## 4H-SiC slab with SiO$_{2}$-covered polar surfaces, Si atom (bonded to 1 O at 1.60 Å, 2 C at 1.83 to 1.85 Å and 1 Si at 2.29 Å; bonded to the added Si; 0.6 Å into the 4H-SiC from the interface at the Si face (0001) of 4H-SiC) at Si on C's site (charge +1; spin moment 1 μB; 1.2 Å into the 4H-SiC from the interface at the Si face (0001) of 4H-SiC) in a stack
HSE results
remark: one small model of the interface
Si IAO charge (ground state): 1.18 e

## HfO$_{2}$/N-incorporated SiO$_{2}$ on (001) silicon, Si atom (bonded to 3 O at 1.61 to 1.63 Å and 1 N at 1.67 Å; 2.2 Å into the amorphous SiO2 from the Si/SiO2 interface at the channel's upper face) in a stack
HSE results
remark: one small model of the interface
Si IAO charge (ground state): 1.72 e

## SiO2 on Si(001) under 1.5% biaxial tension, Si atom (bonded to 3 O at 1.64 to 1.65 Å and 1 Si at 2.42 Å; 1.5 Å from the defect's centre; 1.3 Å into the amorphous SiO2 from the interface) at an O vacancy (charge 0; 2.6 Å into the amorphous SiO2 from the interface) in a stack
HSE results
remark: one small model of the interface
Si IAO charge (ground state): 1.37 e

## SiO$_{2}$ on strained Si$_{0.75}$Ge$_{0.25}$(110) lattice-matched in plane to Si, Si atom (bonded to 3 Si at 2.33 to 2.36 Å and 1 Ge at 2.43 Å; 0.9 Å into the Si0.75Ge0.25 from the interface) in a stack
HSE results
remark: one small model of the interface
Si IAO charge (ground state): -0.20 e